First-principles data

V2Ga (Cmcm) was studied in DFT-r2SCAN (remark: doubtful: the cells may differ in a second way, such as a distortion that only some of them made, so their differences needn't come from the stated change), where its enthalpy of formation equals -0.24 eV/atom.

XeF2 (I4/mmm) was studied in rVV10, where its enthalpy of formation equals -0.69 eV/atom. Experiment gives it a formation enthalpy of -39.2 kcal/mol (solid, 298 K).

Mn3FePt4 (P4/mmm) was studied in DFT (LDA) (remark: not the ground state; doubtful: the cell isn't fully relaxed), where its enthalpy of formation equals -0.09 eV/atom.

Fe₉Al₂Ga (P3̄m1) was studied in DFT-r2SCAN, where its enthalpy of formation equals -0.16 eV/atom.

La₂Sb₄O₈BrCl (I4/mmm) was studied in DFT-PBEsol, where its enthalpy of formation equals -2.06 eV/atom.

Within r²SCAN+SOC, MgMo₅Se₈ (F4̄3m) is found to have an enthalpy of formation of -0.39 eV/atom.

Within DFT-PBEsol, MgRhF6 (P-3) (remark: doubtful) is found to have an enthalpy of formation of -2.09 eV/atom.

Within DFT-r2SCAN, YRh₂AlGe (P4/nmm) is found to have an enthalpy of formation of -1.00 eV/atom.

Ag₉Cu (P4/m) was studied in SevenNet-0 (machine-learned potential), where its enthalpy of formation equals 0.03 eV/atom.

Within DFT-PBEsol, CoNi₃PbGe (P3m1) is found to have an enthalpy of formation of 0.03 eV/atom.

Ga₄PAsSb₂ (Cm) was studied in DFT (LDA) (remark: doubtful: it includes the strain energy of another functional's geometry), where its enthalpy of formation equals -0.20 eV/atom.

Within rVV10, MnCoPd₂ (C2/m) (remark: doubtful: it includes the strain energy of another functional's geometry) is found to have an enthalpy of formation of 0.09 eV/atom.